Calculations on a tin atom occupying a zinc lattice site in wurtzite zinc(II) oxide (charge +1, spin 1/2, about C3v symmetry, nucleus: Zn with 4 O at 1.94 to 2.04 Å, 3.32 Å from the atom with the most spin, mean of 6 alike) with PBEsol on HSE06 geometries (remark: probably depends on the cell's size) yield a zinc-67 nuclear quadrupole coupling constant (NQCC) of 14.7 MHz and a site spin magnetisation (Voronoi-cell integration) of 0.009 electrons.
With r2SCAN on HSE06 geometries, we obtain for a rhenium atom occupying a gallium lattice site in InGaZnO₄ (indium gallium zinc oxide) (P2/m, no. 10) (Ga and Zn ordered in rows, charge +3, spin 1/2, about Cs symmetry, nucleus: Zn with 4 O at 1.91 to 2.10 Å, 3.34 Å from the atom with the most spin, mean of 2 alike) a zinc-67 nuclear quadrupole coupling constant (NQCC) of 19.5 MHz and a site spin magnetisation (Voronoi-cell integration) of 0.001 electrons.